DFT results

With r2SCAN+rVV10, we obtain for a freestanding HfO2 membrane with (101) faces and 8 cation layers, derived from the monoclinic P21/c polymorph (uncovered surfaces) (remark: not checked against measurements) a magnitude of the lateral cation–anion polar displacement at the film's mid-thickness of 0.021 Å and an absolute value of the out-of-plane polar displacement u_OOP (cations relative to anions, slab centre) of 0.000 Å.
Calculations on a free-standing (100) film of 12 cation layers cut from tetragonal (P42/nmc) Hf0.5Zr0.5O2 (indexed on a 3.6 × 3.6 × 5.2 Å cell, Hf and Zr in alternate planes, bare) with r2SCAN+rVV10 (remark: not checked against measurements; it may have no barrier to the lower form; only metastable) yield a magnitude of the lateral cation–anion polar displacement at the film's mid-thickness of 0.018 Å and an absolute value of the out-of-plane polar displacement u_OOP (cations relative to anions, slab centre) of 0.010 Å.
Calculations on a free-standing (001) film of 7 cation layers cut from rutile (P42/mnm) TiO2 (bare) with r2SCAN+rVV10 (remark: not checked against measurements) yield a magnitude of the lateral cation–anion polar displacement at the film's mid-thickness of 0.113 Å and an absolute value of the out-of-plane polar displacement u_OOP (cations relative to anions, slab centre) of 0.000 Å.
With r2SCAN+rVV10, we obtain for an antipolar Pbca ZrO2 (001) slab in vacuum (6 cation layers) (planes indexed in a 10.1 × 5.3 × 5.1 Å lattice, strained by +1.5% along both in-plane axes, bare surfaces) (remark: not checked against measurements) a magnitude of the lateral cation–anion polar displacement at the film's mid-thickness of 0.041 Å and an absolute value of the out-of-plane polar displacement u_OOP (cations relative to anions, slab centre) of 0.000 Å.